Calculated properties

rev-vdW-DF2 predicts that the sublimation 1/2 Zn2(C9H18NO)2(Et)2(s) → ZnC11H23NO(g) (C9H18NO has SMILES CC1(C)CCCC(C)(C)N1[O-]) (molecular crystal, sp. gr. P-1, primitive cell with 1 formula unit, fully ordered model (real crystal disordered)) (remark: this method missed its lab check on differences between like compounds) has a vibrational zero-point energy of the vapour relative to the solid of -1.1 kJ/mol.
HSE06 hybrid DFT gives Ti-site Ir in rutile (titanium dioxide) (charge 0, spin 1/2, about C2h symmetry, nucleus: Ir with 6 O at 1.96 to 2.02 Å, part of the defect and with the most spin) (remark: transition-metal guests' couplings missed their lab check; much of the isotropic part may be the PAW potential's error; the PAW potential made test molecules' isotropic parts too large; the orbital term is left out, and may be large; the isotropic part lacks core polarization; in a test radical the isotropic part was over 25% off the all-electron value) an isotropic ¹⁹³Ir hyperfine coupling a of -74.2 MHz.
r²SCAN+rVV10 predicts that a surface N atom (bonded to H and Si, and to Sn of the adsorbate; donating an H bond to N; level with the adsorbate-free surface's top heavy atom) beside the adsorbed product of the step N-H* + Sn(NMe2)4 → N-Sn(NMe2)3* + HNMe2 on α-cristobalite SiO₂(101) slab carrying 4.9 NH₂ per nm² of surface (adsorbate coverage of 0.61 per nm²) (remark: one of several forms of this termination; the surface is metastable, as it has a lower form; the product may have lower forms) has an interatomic distance between bonded N and H atoms of 1.03 Å, an interatomic distance between bonded N and Si atoms of 1.70 Å, a r(N_surf–Sn_ads) of 2.04 Å and a H···acceptor distance of the hydrogen bond donated to N of 2.33 Å.
HSE06-D3(BJ)//r²SCAN+rVV10 gives the reaction Cl* → Cl(g) (desorption of a radical) at a surface In atom on otherwise clean (110)-oriented InAs surface (adjacent to a bare arsenic site, in-plane cell area 1.57 nm²) (remark: not checked against measurements; its electronic state is in doubt) a ΔE_des of 2.29 eV.
RPBE gives N diffusion along the Σ7 (321)[-111] symmetric tilt grain boundary in bcc Mo (remark: the same calculation in r2SCAN missed its lab check) a ΔE_seg (reference: most stable solute site in bulk Mo, negative = segregation favored) of -1.59 eV.
r2SCAN meta-GGA predicts that a Zn atom (bonded to 4 O; 3.67 Å from the defect) at an O vacancy holding one H (charge -1; as H on metal; the missing O was bonded to 4 In; nearest metals In at 1.7 Å, In at 2.4 Å, In at 2.4 Å, In at 2.8 Å and Zn at 3.4 Å) in amorphous In-Zn oxide (In:Zn = 5:1) (remark: such values missed their lab check; a learned potential made the glass; metals trap two of the electrons, and in HSE06 such forms are almost never as stable as charge +1) has a ⁶⁷Zn quadrupole coupling C_Q (eQV_zz/h) of -24.2 MHz and an asymmetry η_Q of the quadrupole coupling tensor of 0.84.
HSE06 (relaxed in HSE06) gives a-In-Ga-Zn-O (In:Ga:Zn = 4:1:1) containing an H_i defect (remark: a learned potential made the glass; not checked against measurements; the RPA puts such levels lower in energy) a standard deviation across defect sites of the +1/-1 thermodynamic transition level (non-hydride configurations excluded at charge -1) of 0.17 eV.
r2SCAN meta-GGA predicts that a Ga atom (neighbours O at 1.81, 1.90, 1.92 and 2.03 Å; nearest metal Ga at 2.84 Å; 2.18 Å from the defect) at an O vacancy with one H 2.1 Å away (charge 0; as H on metal; the missing O was bonded to 2 Ga; the metals nearest to the vacant site are Ga at 1.2 Å, Ga at 2.2 Å, Ga at 3.2 Å, Ga at 3.5 Å and Ga at 3.5 Å) in amorphous Ga2O3 (remark: a learned potential made the glass; this form is never the stable one in HSE06) has a s-like net spin within the atom's PAW radius of 0.011 electrons, an atomic p spin population (PAW sphere) of 0.016 electrons and a d-orbital spin population in the atom's PAW sphere of 0.008 electrons.